Calculated properties

DFT-PBEsol run on Sc4ZrAg5 [P4/mmm], (101) surface, 9.9 Å film finished: surface energy σ = 1.57 J/m^2
DFT-HSE06 run on tetragonal Hf₄FePt [P4/mcc], Ni-for-Fe substitution (NiFe), 1/4 substitution finished: substitution energy E_sub = -1.47 eV
DFT-r2SCAN run on orthorhombic LuFeO3 [Pnma], (100) surface, 11.0 Å film finished: conduction band minimum below the vacuum level = 4.46 eV
DFT-PBEsol run on tetragonal BaMnFeP₂ [I4̄m2] finished: electronic density of states near the Fermi level (within about 0.2 eV) = 0.870 states/eV per atom, spin polarisation in the vicinity of the Fermi level = -42.18 %, shear modulus (VRH average) = 47.66 GPa, E_Hill = 122.0 GPa, elastic stiffness constant C11 = 171.6 GPa, elastic stiffness constant C12 = 54.02 GPa
HSE06+D3(BJ) run on monoclinic Pt₂SSe₂Te [Pm], neutral missing Se atom (VSe) (site 1 of 4), supercell of 24 atoms finished: electronic density of states near the Fermi level (within about 0.4 eV) = 0.224 states/eV per atom
DFT (LDA) run on tetragonal AgCuZnSnTe₄ [I4̄], Au-for-Zn substitution (AuZn), 1/5 substitution (remark: doubtful: it includes the strain energy of another functional's geometry) finished: substitution energy E_sub = 0.69 eV
DFT-PBEsol run on ZrPd2Cu [I4/mmm], (100) surface, 7.9 Å film finished: surface energy σ = 2.18 J/m^2
PBEsol+DMFT run on ScAlNb2O8 [Cm], neutral Nb interstitial, 36-atom cell finished: maximum long-time d-shell magnetic moment in the paramagnetic phase = 0.741 Bohr magnetons, maximum instantaneous local moment of a d shell = 1.560 Bohr magnetons
DFT-r2SCAN run on trigonal Ta₁₅ScNb₁₄C₁₅ [P31m] finished: a-axis lattice constant = 5.411 Å, c lattice constant = 24.87 Å
DFT-r2SCAN run on BaInTaO5 [C2/c] finished: volume = 15.7 Å³/atom
MACE-MPA-0 (machine-learned potential) run on tetragonal PtNiCu₂ [P4mm] finished: bulk modulus B = 172 GPa
MS1 run on orthorhombic MgSnN₂(100) surface [Pna2₁], 5.9 Å thick film finished: conduction band minimum below the vacuum level = 4.12 eV
SOGGA run on orthorhombic Co₂C [Pnnm] finished: electronic density of states near the Fermi level (within about 0.4 eV) = 1.063 states/eV per atom
mBJ run on monoclinic Ag₂CdSnTeS₂Se [Cm] finished: median optical transition energy = 5.172 eV
DFT-HSE06 run on tetragonal IrPt [P4/nmm], neutral missing Pt atom (VPt), supercell size: 32 atoms, chemical potential limit: Pt-rich (remark: doubtful: it includes the strain energy of another functional's geometry) finished: defect formation energy = 1.49 eV
DFT (LDA) run on rhombohedral In₅Bi [R32], neutral interstitial O atom (Oᵢ), supercell size: 24 atoms, chemical potential limit: In-rich (remark: doubtful: it includes the strain energy of another functional's geometry) finished: defect formation energy = -2.30 eV